Calculated properties

rev-vdW-DF2 run on reaction Hf(NH2)CpCl* + H* → Hf(NH2)(Cp)* + HCl* on Hf/N-terminated HfN(100) (remark: this method missed its lab check; freeing the products takes more than this barrier; probably too high; only an estimate, as no saddle converged; a reactant or product has no intact minimum) finished: activation barrier with respect to the separately adsorbed reactants = 2.78 eV
LAK ΔSCF on r²SCAN geometries run on a-Al2O3 between two TiN(001) contacts, Al atom (bonded to 1 N at 1.81 Å and 3 O at 1.81 to 1.84 Å; bonded to the added N; 3.6 Å into the amorphous Al2O3 from the electrode's outer plane) at N on O's site (2.1 Å into the amorphous Al2O3 from the electrode's outer plane) in a stack (remark: atoms' shifts narrowly missed their lab check; one small model of the interface; the stack has a lower, rebuilt form; the frozen core made Al's shifts 12% off in test molecules) finished: Al 2p CLS vs. the same atom with the defect absent = -1.08 eV
RPBE//rev-vdW-DF2 run on Si2Cl6* → 2SiCl3* step on Si-terminated NbSi2(10-12) + 13.7 F/nm², cell cross-section 1.53 nm^2 (remark: the surface itself rearranges; the barrier may be too high, as the path starts above the reactants' lowest state; the layer rearranges into a higher form than its reference, and a lower one may exist; may include a further rebuilding of the surface; no saddle, and the path may rise further; the reactant is unbound in this method, so this means little) finished: forward barrier on the proposed reaction coordinate, measured from the adsorbed reactant = 3.54 eV
r²SCAN molecular dynamics run on GaInO4Zn, lattice O atom given an initial recoil energy, layered, Ga/Zn ordering, b < a < c, PKA with 3 In and 1 Zn nearest neighbours, 182 atoms at 0 K, fired roughly 3° away from [100], 60° from the closest bond, track passing 0.9 Å from the In atom 3.9 Å ahead, one simulation of a 14.3 eV kick finished: kinetic energy of the primary knock-on atom at 28.7 fs = 3.03 eV, kinetic energy of the primary knock-on atom at 42.06 fs = 1.37 eV, kinetic energy of the primary knock-on atom at 61.83 fs = 0.45 eV, kinetic energy of the primary knock-on atom at 95.12 fs = 0.05 eV, kinetic energy of the primary knock-on atom at 140.12 fs = 0.15 eV, kinetic energy of the primary knock-on atom at 207.62 fs = 0.34 eV
RPBE//rev-vdW-DF2 run on decomposition of HCOOH* to HCOO* + H* on the (10-15) surface of ruthenium precovered with ethylbenzene at 1.8 molecules per square nanometer, 1.69 nm² cell, PhEt: ethylbenzene (remark: not checked against measurements; an adsorbed state may be short-lived) finished: reaction energy relative to isolated adsorbed species, without coadsorbate interactions = -1.78 eV
r²SCAN+rVV10 run on (101) surface of α-cristobalite SiO2 with 4.9 NH2 groups per nm², band of the rock of CH3 bonded to C (mixed with the rock of CH3 bonded to N; rock of CH2 bonded to C and N; the highest in wavenumber of 3 such; one mode per cell) at the reacting site after the step N-H* + Hf(NEtMe)4 → N-Hf(NEtMe)3* + HNEtMe, supercell cross-section 1.6 nm² (remark: such values missed their lab check in r2SCAN+rVV10; one of several forms of this termination; the product may have lower forms) finished: band position (harmonic approximation) = 1224 cm⁻¹
DFT (r2SCAN) run on non-crystalline In-Zn oxide of metal composition In:Zn = 1:3, Zn atom (bonded to 4 O; 3.27 Å from the defect) at interstitial H (charge +1; as a hydroxyl; nearest metals Zn at 2.3 Å, Zn at 2.4 Å, In at 2.6 Å, In at 2.8 Å and In at 2.9 Å) (remark: such values missed their lab check; a learned potential made the glass) finished: ⁶⁷Zn NMR quadrupolar coupling parameter C_Q = 13.1 MHz, asymmetry parameter η of the electric field gradient tensor = 0.73
LAK with a full core hole on r²SCAN geometries run on a-In–Ga–Zn–O with cation ratio In:Ga:Zn = 3:1:1, O atom (neighbours Ga at 1.89 Å (which has 4 O), In at 2.17 Å (6 O), In at 2.20 Å (6 O), In at 2.29 Å (5 O)), no defects, quench #6, broadening = 1 eV, energy calibrated to expt. ZnO peak (remark: such values missed their lab check; a learned potential made the glass) finished: oxygen K-edge photoabsorption onset (defined by σ reaching 0.25 Mb) = 531.76 eV, O K-edge XAS centroid (528–548 eV) = 538.71 eV, E_peak (O K-edge XAS, peak 1 of 3) = 533.6 eV, E_peak (O K-edge XAS, 2nd of 3 peaks) = 538.1 eV, O K-edge absorption peak energy (3rd of 3 peaks) = 544.3 eV
ωB97M-V/SMD//B3LYP-D4 run on the aqueous reaction HF + Si(OH)3(SiH2F) → SiH3F + SiF(OH)3, undissociated molecules at 1 mol/L in pure water, no explicit solvent (remark: checked against only a few measurements; the continuum hydrates HF too weakly) finished: free-energy change ΔG from reactants to products at 25 °C = -171.8 kJ mol⁻¹, electronic reaction energy ΔE = -164.0 kJ mol⁻¹
rev-vdW-DF2//r²SCAN+rVV10 run on clean Ge(001)-(2×1) surface, reaction Si2H6(g) → Si2H5* + H* (dissociative adsorption; Si2H5 goes to the Ge atom and H to the B atom) at the two atoms of one dimer (bare Ge and bare B), periodic surface cell, 2.56 nm² (remark: not checked against measurements; one fragment hasn't reached its own site; other bonds change too) finished: energy change on going from the separated reactants to the product = -0.64 eV
rev-vdW-DF2 run on CHCCCH on Rh(100) (remark: this method missed its lab check) finished: E_ad (negative = bound) = -5.04 eV, formation energy (reference species: CH4(g), H2(g)) = 3.82 eV
r²SCAN+rVV10 run on HfCp(NMe2)3 adsorbed on hydroxylated bixbyite In2O3(111), with 3.4 bridging OH per nm², coverage 0.56 per nm², intact (remark: a bond of the surface opens) finished: Bader net charge on the adsorbed molecule or its fragments = 0.09 e, adsorption-induced vacuum level shift = -0.03 eV
harmonic transition-state theory on r²SCAN+rVV10//rev-vdW-DF2 run on elementary step SiC(CH3)(NCH3)2* → Me-amd* + Si* on Co(0001) (Me-amd = N,N'-dimethylacetamidinate), Me-amd: N,N'-dimethylacetamidinate (remark: the same calculation in rev-vdW-DF2 missed its lab check on barriers; no saddle was found on the path) finished: log₁₀ of the forward rate constant k_f (s⁻¹) at 200 °C = 13.0, log₁₀ of the forward rate constant k_f (s⁻¹) at 300 °C = 13.1, log₁₀ of the forward rate constant k_f (s⁻¹) at 400 °C = 13.1, lg(k_rev/s⁻¹) at 300 °C, site-normalised, unit coverages = 5.1
HISS run on a Si dangling bond (backed by two Si and one O) with Sb in place of the Si near the interface of La-doped HfO2/SiO2 on Si(001), 0.4 Å into the Si from interface 4, the lower (001) face of Si against SiO2 (remark: one site in one model; shallow levels aren't counted) finished: Fermi-level-independent charge state within the band gap of Si = 0.00 e
optB88-vdW on rev-vdW-DF2 geometries run on bare WC(0001), ending in W, ordered monolayer of the amine C10H6F17N (R-NH2 → RNH2*, R = 1H,1H,2H,2H-perfluorodecyl), 3.42 molecules/nm², 1 per cell (remark: not checked against measurements; noisy by about 0.05 eV) finished: work function Φ of the uncoated substrate = 5.09 eV
HISS run on Si2N2O [Cmc21], Ti on Si's site, net spin 1 μB at charge -1 and 2 μB at charge -2 (remark: one charge is never the lowest (negative U); such values missed their lab check) finished: relaxation energy in charge state -1, from the equilibrium geometry of charge state -2 = 1.00 eV, Huang–Rhys factor on the q = -1 potential energy surface, starting from the q = -2 structure = 17, accepting-mode phonon energy ħΩ for charge state -1, along the -1/-2 configuration coordinate = 48 meV, relaxation energy in charge state -2, from the equilibrium geometry of charge state -1 = 0.93 eV, Huang–Rhys factor on the q = -2 potential energy surface, starting from the q = -1 structure = 17, accepting-mode phonon energy ħΩ for charge state -2, along the -1/-2 configuration coordinate = 44 meV
DD-PBE0 on HSE06 geometries run on 4H-CSi, Al–Be complex (AlSi–BeSi), 4H polytype, charge 0, spin 1/2, on the hexagonal site of Si and the quasi-cubic site of Si, about Cs symmetry, nucleus: C with 1 Be at 1.74 Å, 2 Si at 1.85 Å and 1 Al at 2.08 Å, 3.05 Å from the atom with the most spin (remark: the ground state is unsure; may be spin-contaminated; rough, as it's sensitive to the k-mesh) finished: isotropic ¹³C hyperfine coupling constant = 3.25 MHz, dipolar ¹³C hyperfine coupling constant T (A∥ = a_iso + 2T) = -12.0 MHz
hybrid DFT (HSE06) run on an As vacancy near the interface of pseudomorphic In0.5Ga0.5As on InP(001), 0.8 Å into the In0.5Ga0.5As from interface 1, at a site bonded to 1 Ga + 3 In (remark: one site in one model; one charge is only metastable; this method missed its lab check) finished: (+1/0) charge transition level above the VBM of In0.5Ga0.5As = 0.69 eV, (+1/0) charge transition level below the CBM of In0.5Ga0.5As = -0.17 eV, (+1/0) charge transition level above the VBM of InP = 1.15 eV, (+1/0) charge transition level below the CBM of InP = 0.17 eV, (+1/-1) charge transition level above the VBM of In0.5Ga0.5As = 0.63 eV, (+1/-1) charge transition level below the CBM of In0.5Ga0.5As = -0.11 eV
RPBE on r²SCAN geometries run on RuSi [Pm-3m, no. 221], Pt diffusion via vacancies, on the Ru sublattice, in a pair with one Ru vacancy (remark: the same calculation in r2SCAN missed its lab check; may not be converged with the cell's size; an upper bound) finished: diffusion activation energy at constant vacancy concentration = 3.29 eV
r²SCAN+rVV10 run on vitreous AlN, reaction Al-N + H2S → Al-SH + H-N of one molecule with one Al-N bond, lowest located in a site search for this bond type (remark: this method missed its lab check on reaction energies; a learned potential made the glass; the search is unsure in glasses with a metal; the attacked bond doesn't fully break) finished: overall reaction energy from the free gas molecule and guest-free glass to the product (negative if downhill) = 0.27 eV
RPBE + dilute-defect thermodynamics run on Al3Nb [I4/mmm], added Nb atom, having taken the site of one Al, which it pushed off, D022 structure (remark: not checked against measurements; may not be converged with the cell's size) finished: effective E_f of the defect in stoichiometric material at low T = 5.86 eV
r²SCAN+rVV10 run on β-Si3N4(0001) functionalized with NH2 at 6.0/nm² and NH at 6.0/nm², band of the rock of CH3 bonded to N (mixed with the antisymmetric deformation of CH3 bonded to N; the highest in wavenumber of 3 such; 2 modes per cell) at the reacting site before the step N-Hf(NH2)(NMe2)2* + NH3 → N-Hf(NH2)2(NMe2)* + HNMe2 (earlier: Hf(NMe2)4 binds at N-H and loses NMe2 as HNMe2, then NH3 replaces the grafted group's NMe2 with NH2, releasing HNMe2), supercell cross-section 1.5 nm² (remark: not checked against measurements) finished: surface-normal component of the infrared intensity per cell = 17 km/mol
harmonic transition-state theory on RPBE//rev-vdW-DF2 run on C2 dissociation (C2* → 2 C*) over Ir(100) finished: log₁₀ of the forward rate constant k_f (s⁻¹) at 200 °C = 1.2, log₁₀ of the forward rate constant k_f (s⁻¹) at 300 °C = 3.3, log₁₀ of the forward rate constant k_f (s⁻¹) at 400 °C = 4.8, lg(k_rev/s⁻¹) at 300 °C, site-normalised, unit coverages = -7.9
hybrid DFT (HSE06) run on alpha-Al2O3 [R-3c], Mo on Al's site, net spin 2 μB at charge +1 and 3 μB at charge 0 (remark: such values missed their lab check) finished: photoluminescence linewidth at 0 K for recombination of a conduction-band electron with the defect in charge state +1 = 0.76 eV, free-to-bound emission linewidth at 0 K (hole capture in charge state 0) = 0.74 eV
DFT (r2SCAN) run on wurtzite BeO [P63mc], B on Be's site next to B on Be's site, charge 0, C1 symmetry, local vibrational mode: the highest of 2, mainly a stretch of O-B finished: fractional contribution to the mode's kinetic energy from the defect boron atom whose nearest oxygen neighbour is closer = 0.55, modal KE fraction (O neighbour, 1.40 Å from defect B) = 0.30, proportion of the vibrational mode's kinetic energy carried by the defect B with the larger separation from its closest O = 0.05, angle between the c axis and the displacement of the defect B atom with the shorter nearest-O distance = 60 degrees
HSE06 on r²SCAN+rVV10 geometries run on polar o-ZrO2 with 6.25% of the cations replaced by Ba and 3.12% of the O sites left vacant as compensation, Zr30Ba2O62 SQS supercell, one configuration, matched to the polar phase's (111) plane at -2% biaxial strain, own lowest-energy orientation (remark: not checked against measurements) finished: theoretical band gap (counting any defect levels) = 5.23 eV
DD-r²SCAN run on Si, B–N complex (BSi–NSi), μ_tot(q = 0) = 0 μB, μ_tot(q = -1) = 1 μB (remark: such values missed their lab check) finished: E_em for electron capture at q = 0 (vertical, if radiative) = 0.20 eV, vertical optical ionization energy, electron to the conduction band, initial charge state -1 = 0.35 eV, vertical emission energy for radiative hole capture at charge state -1 = 0.80 eV, vertical absorption energy for exciting a valence band electron to the defect at charge 0 = 0.95 eV
HSE06 on r²SCAN geometries run on non-crystalline Ga-Zn oxide of metal composition Ga:Zn = 5:1, O atom (bonded to 3 Ga; 3.67 Å from the defect) at interstitial H (charge -1; as a hydroxyl; nearest metals Ga at 2.5 Å, Ga at 2.5 Å, Ga at 2.5 Å, Zn at 2.6 Å and Ga at 3.2 Å) (remark: such values missed their lab check; a learned potential made the glass; metals trap two of the electrons) finished: ¹⁷O QCC (C_Q) = 4.93 MHz
LAK on r²SCAN geometries run on Si-doped InSb (F-43m, 4.5×10²⁰ cm⁻³, 3.12% of In sites substituted), periodically repeated neutral impurity, at the pure host's r2SCAN+rVV10 lattice constants, SOC not included (remark: the same calculation in HSE06 missed its lab check; the Fermi level is uncertain; the sampled k-points may miss some valleys) finished: Fermi level relative to the valence band maximum = 1.156 eV, energy upshift ΔE of the fundamental absorption edge = 0.886 eV
HSE06 ΔSCF run on Al2O3 on Al0.25Ga0.75N(0001), N atom (bonded to 3 Ga at 1.86 to 1.88 Å; 0.0 Å from the defect's centre; 1.0 Å into the Al0.25Ga0.75N from the interface at the N face (000-1) of Al0.25Ga0.75N) at an N dangling bond (backed by three Ga) (charge -1; 1.0 Å into the Al0.25Ga0.75N from the interface at the N face (000-1) of Al0.25Ga0.75N) in a stack (remark: atoms' shifts narrowly missed their lab check; one small model of the interface; the glass has partly ordered) finished: N 1s CLS vs. the same atom with the defect absent = -2.62 eV
optB88-vdW on rev-vdW-DF2 geometries run on bare hexagonal La2O3(0001), ordered monolayer of the sulfonic acid C4H10O3S (R-SO3H → RSO3* + H*, R = butyl, H* on a surface anion), 4.99 molecules/nm², 2 per cell (remark: not checked against measurements; includes a rearrangement of the surface) finished: monolayer formation energy per molecule from the uncoated substrate and the vapor (negative values favorable) = -2.56 eV
DFT (r2SCAN) run on non-crystalline Ga-Zn oxide of metal composition Ga:Zn = 2:1, O atom (bonded to 2 Ga and 1 Zn; 2.65 Å from the defect) at an O vacancy with one H 4.1 Å away (charge -1; as H on metal; the missing O was bonded to 2 Ga and 1 Zn; the metals nearest to the vacant site are Zn at 1.3 Å, Ga at 1.4 Å, Ga at 2.5 Å, Ga at 3.3 Å and Ga at 3.7 Å) (remark: not checked against measurements; a learned potential made the glass; metals trap two of the electrons; includes a lasting rearrangement of the glass; without the cell's charged background, about 0.2 eV higher per unit of positive charge; with the core hole its sign may differ) finished: ΔE_B(O 1s, initial state) with respect to the pristine-film O average = -0.16 eV, O 1s binding energy shift in the initial-state approximation, relative to the same atom without the defect = -0.23 eV